Calculated properties

DFT (r2SCAN) predicts that UB2 [P6/mmm] has an unscreened Drude ħω_p of 4.79 eV, a minimum unscreened plasma energy over polarizations of 4.42 eV, a lowest plasmon frequency of 18.67 eV, a Q_LSP (−ε′/ε″) at 633 nm of 0.09, a percentage of solar radiation absorbed by an opaque slab of 38 % and a visible transmittance T_vis at a film thickness of 10 nm of 14 %.
DFT (r2SCAN) gives InNb3S6 [P63/mcm] an unscreened Drude ħω_p of 2.25 eV, a minimum unscreened plasma energy over polarizations of 2.19 eV, a lowest plasmon frequency of 20.14 eV, a percentage of solar radiation absorbed by an opaque slab of 65 %, a visible transmittance T_vis at a film thickness of 10 nm of 36 % and a width of the photon-energy range with hyperbolic dispersion of 0.00 eV.
DFT (r2SCAN) gives ZrPdAgZn [F-43m] an unscreened Drude ħω_p of 4.54 eV, a lowest plasmon frequency of 12.34 eV, a percentage of solar radiation absorbed by an opaque slab of 43 %, a visible transmittance T_vis at a film thickness of 10 nm of 35 % and an average interband ε₂ between 800 and 2500 nm of 34.
DFT (r2SCAN) predicts that Ca3Ni2Sn4 [C2/m] has an unscreened Drude ħω_p of 3.30 eV, a minimum unscreened plasma energy over polarizations of 2.00 eV, a lowest plasmon frequency of 13.08 eV, a percentage of solar radiation absorbed by an opaque slab of 49 %, a visible transmittance T_vis at a film thickness of 10 nm of 32 % and a width of the photon-energy range with hyperbolic dispersion of 0.00 eV.
DFT (r2SCAN) gives Sc3Ru3BP2 [P-62m] an unscreened Drude ħω_p of 2.65 eV, a minimum unscreened plasma energy over polarizations of 1.08 eV, a lowest plasmon frequency of 21.03 eV, a percentage of solar radiation absorbed by an opaque slab of 46 %, a visible transmittance T_vis at a film thickness of 10 nm of 18 % and a width of the photon-energy range with hyperbolic dispersion of 0.15 eV.
DFT (r2SCAN) predicts that Zr4NS [I41md] has an unscreened Drude ħω_p of 3.41 eV, a minimum unscreened plasma energy over polarizations of 2.86 eV, a lowest plasmon frequency of 17.20 eV, a percentage of solar radiation absorbed by an opaque slab of 46 %, a visible transmittance T_vis at a film thickness of 10 nm of 24 % and a width of the photon-energy range with hyperbolic dispersion of 0.00 eV.
DFT (r2SCAN) predicts that Ir5Zn2SiB2 [P4/mbm] has an unscreened Drude ħω_p of 3.79 eV, a minimum unscreened plasma energy over polarizations of 3.15 eV, a lowest plasmon frequency of 22.06 eV, a percentage of solar radiation absorbed by an opaque slab of 50 %, a visible transmittance T_vis at a film thickness of 10 nm of 25 % and a width of the photon-energy range with hyperbolic dispersion of 0.00 eV.
DFT (r2SCAN) gives ordered Ag3In0.2Ga0.8 [P4/mmm] an unscreened Drude ħω_p of 7.81 eV, a minimum unscreened plasma energy over polarizations of 7.54 eV, a Q_LSP (−ε′/ε″) at 633 nm of 3.7, a percentage of solar radiation absorbed by an opaque slab of 15 %, a visible transmittance T_vis at a film thickness of 10 nm of 43 % and a width of the photon-energy range with hyperbolic dispersion of 0.00 eV.